Simulation summary

With r²SCAN, we obtain for the Coᵢ-Zn_Si associate in c-silicon (ground-state structure at each charge state q) (remark: the spin is unsure) a relaxation volume (charge +1, Fermi level at the valence band top) of 3.0 Å³, a relaxation volume (charge +1, Fermi level at the conduction band bottom) of 0.2 Å³, a slope of the formation energy with tensile biaxial strain in the (001) plane (charge +1, Fermi level at the valence band top) of -23 meV/%, a slope of the formation energy with tensile strain under uniaxial stress along [110] (charge +1, Fermi level at the valence band top, minimum over orientations) of -50 meV/% and a slope of the formation energy with tensile strain under uniaxial stress along [110] (charge +1, Fermi level at the valence band top, maximum over orientations) of 28 meV/%.

Calculations on a 4-atom Zn cluster on θ-TaN(0001), with a full layer of NH in the places of the next N (lowest form found, unreacted with the surface) with GGA-PBEsol (remark: the same calculation in r2SCAN+rVV10 missed its lab check; a larger cell may hold a lower, longer shape; an idealized termination) yield a binding energy per atom against isolated adatoms (positive if bound) of 0.39 eV, an energy per atom relative to the bulk metal of 1.06 eV and a binding energy per atom against free atoms (positive if bound) of 0.52 eV.

Calculations on the V_Mg-Sc_Mg associate in magnesium oxide (MgO) (space group Fm3̄m) (charge +2, spin 3/2, about C2v symmetry, nucleus: O with 5 Mg at 2.13 to 2.23 Å, with the most spin, mean of 2 alike) with r2SCAN on HSE06 geometries yield a quadrupole coupling eQVzz/h of ¹⁷O of -10.9 MHz and a net spin on the atom (in its Voronoi cell) of 0.612 electrons.

Calculations on an O atom (bonded to 1 In and 3 Zn; 3.53 Å from the defect) at an O vacancy holding one H (charge -1; as H on metal; the missing O was bonded to 1 In and 2 Zn; nearest metals Zn at 1.6 Å, Zn at 1.8 Å, In at 1.8 Å, In at 2.8 Å and Zn at 2.8 Å) in amorphous In-Ga-Zn-O (In:Ga:Zn = 1:1:4) with r²SCAN (remark: not checked against measurements; a learned potential made the glass; metals trap two of the electrons, and in HSE06 such forms are almost never as stable as charge +1; without the cell's charged background, about 0.2 eV higher per unit of positive charge; with the core hole its sign may differ) yield an initial-state O 1s binding-energy shift (relative to its element's mean in the defect-free film) of -0.12 eV and an initial-state O 1s binding-energy shift (relative to the same atom without the defect) of -0.04 eV.

With r2SCAN+rVV10, we obtain for the reaction Si-O + H2 → Si-H + H-O of one molecule with one Si-O bond in non-crystalline ZrSiO₄ (reactant geometry with the molecule by one typical bond, r(Si–O) = 1.64 Å, θ(Si–O–Si) = 120°, CN(attacked Si) = 4 O, CN(leaving O) = 2 Si) (remark: a learned potential made the glass) a distance from the attacked Si to the leaving O of 1.64 Å, a distance from the attacked Si to the molecule's attacking H of 3.22 Å, a distance from the molecule's attacking H to the transferred H of 0.74 Å and a distance from the leaving O to the transferred H of 3.12 Å.

Calculations on Pd on Ge's site in rutile GeO2 (space group P42/mnm) (net spin 0 μB at charge 0 and 1 μB at charge -1) with HSE06 + one-dimensional multiphonon theory (remark: such values missed their lab check badly, and real capture can be far faster) yield a direct multiphonon capture cross-section at 300 K (electron capture at charge 0) of 1.4e-15 cm², a direct multiphonon capture cross-section at 150 K (electron capture at charge 0) of 2.1e-15 cm², a direct multiphonon capture cross-section at 450 K (electron capture at charge 0) of 1.1e-15 cm², a direct multiphonon capture coefficient at 300 K (electron capture at charge 0) of 3.1e-08 cm³/s and an activation energy of the capture cross-section near 300 K (electron capture at charge 0) of -0.02 eV.

With HSE06-D3(BJ)//r2SCAN+rVV10 with a CCSD(T) cluster correction, we obtain for the etch step (*O)2SiF2 + H2O(g) → (*O)SiF2(OH) + *OH (H2O breaking the Si-O back bond; once the site has reacted with 1 HF) on α-quartz SiO₂(101̄0) at 7.6 vicinal silanol groups/nm² (1.31 nm² supercell) (remark: r2SCAN+rVV10 missed its lab check on barriers; a higher saddle may lie on the way) an activation barrier (from the adsorbed state) of 1.50 eV, a transition-state energy (relative to the separated reactants) of 0.83 eV and a reverse barrier of 1.16 eV.

Calculations on the N_O-N_O associate in rhombohedral perovskite LAO (charge 0, atom: N with 1 N at 1.67 Å, 2 Al at 1.89 to 2.10 Å and 4 La at 2.50 to 2.99 Å, part of the defect) with HSE06 ΔSCF on r2SCAN geometries (remark: such values missed their lab check) yield a core-level N 1s binding-energy shift (relative to N on O's site at charge -1) of 2.23 eV.